First-principles data

Q: What does PBEsol+DMFT give for SrCo2Ge2 [Fmmm]?
A: The maximum long-time d-shell magnetic moment in the paramagnetic phase is 0.151 μB, the largest instantaneous d-shell magnetic moment is 1.401 μB and the quasiparticle mass enhancement 1/Z is 1.291.

Q: What does PBEsol+DMFT give for ZrHfNbN3 [P3m1] (-1.5% biaxial strain in the (0001) plane)?
A: The maximum long-time d-shell magnetic moment in the paramagnetic phase is 0.066 μB, the largest instantaneous d-shell magnetic moment is 1.601 μB and the quasiparticle mass enhancement 1/Z is 1.052.

Task: estimate the PBEsol+DMFT result for cubic perovskite NbSrO₃ [Pm-3m].
Answer: maximum long-time d-shell magnetic moment in the paramagnetic phase 0.167 μB, largest instantaneous d-shell magnetic moment 1.492 μB and quasiparticle mass enhancement 1/Z 1.222

Task: estimate the PBEsol+DMFT result for MnGaO3 [P63/mmc].
Answer: maximum long-time d-shell magnetic moment in the paramagnetic phase 3.935 μB and largest instantaneous d-shell magnetic moment 4.005 μB

Q: What does PBEsol+DMFT give for intermetallic Zr₂FeZn₃ [R-3m]?
A: The maximum long-time d-shell magnetic moment in the paramagnetic phase is 0.827 μB, the largest instantaneous d-shell magnetic moment is 1.979 μB and the quasiparticle mass enhancement 1/Z is 1.353.

Q: What does PBEsol+DMFT give for Co₂CaSiP [Fmm2]?
A: The maximum long-time d-shell magnetic moment in the paramagnetic phase is 0.170 μB, the largest instantaneous d-shell magnetic moment is 1.361 μB and the quasiparticle mass enhancement 1/Z is 1.322.

Q: What does PBEsol+DMFT give for NbTaAsP [Pmm2] (-3% biaxial strain in the (001) plane)?
A: The maximum long-time d-shell magnetic moment in the paramagnetic phase is 0.056 μB, the largest instantaneous d-shell magnetic moment is 1.722 μB and the quasiparticle mass enhancement 1/Z is 1.045.

Task: estimate the PBEsol+DMFT result for MnAg2AuS4 [I-42m] (+1% biaxial strain in the (001) plane, other dimensions held).
Answer: maximum long-time d-shell magnetic moment in the paramagnetic phase 2.904 μB and largest instantaneous d-shell magnetic moment 3.281 μB

Q: What does PBEsol+DMFT give for L12 Ni₃Mn?
A: The maximum long-time d-shell magnetic moment in the paramagnetic phase is 3.442 μB and the largest instantaneous d-shell magnetic moment is 3.622 μB.

Q: What does PBEsol+DMFT give for intermetallic FePtNi [I4mm]?
A: The maximum long-time d-shell magnetic moment in the paramagnetic phase is 2.476 μB and the largest instantaneous d-shell magnetic moment is 2.739 μB.

Task: estimate the PBEsol+DMFT result for RuGaGe [F-43m].
Answer: maximum long-time d-shell magnetic moment in the paramagnetic phase 0.070 μB, largest instantaneous d-shell magnetic moment 1.425 μB and quasiparticle mass enhancement 1/Z 1.097

Q: What does PBEsol+DMFT give for half-Heusler NbIrGe [F-43m]?
A: The maximum long-time d-shell magnetic moment in the paramagnetic phase is 0.026 μB and the largest instantaneous d-shell magnetic moment is 1.680 μB.

Task: estimate the PBEsol+DMFT result for BeLiVO₄ (beryllium lithium vanadium oxide) [I-4] (+0.75% biaxial strain in the (100) plane).
Answer: maximum long-time d-shell magnetic moment in the paramagnetic phase 0.049 μB and largest instantaneous d-shell magnetic moment 1.465 μB

Task: estimate the PBEsol+DMFT result for intermetallic Y₂ZnPd₃ [R-3m].
Answer: maximum long-time d-shell magnetic moment in the paramagnetic phase 0.005 μB, largest instantaneous d-shell magnetic moment 0.707 μB and quasiparticle mass enhancement 1/Z 1.008

Task: estimate the PBEsol+DMFT result for intermetallic NiSn [P6₃/mmc] (on the lattice of PtSn).
Answer: maximum long-time d-shell magnetic moment in the paramagnetic phase 0.094 μB, largest instantaneous d-shell magnetic moment 0.996 μB and quasiparticle mass enhancement 1/Z 1.387

Q: What does PBEsol+DMFT give for L12 Pt₃V (+2% uniaxial strain along [111])?
A: The maximum long-time d-shell magnetic moment in the paramagnetic phase is 1.377 μB, the largest instantaneous d-shell magnetic moment is 2.231 μB and the quasiparticle mass enhancement 1/Z is 2.115.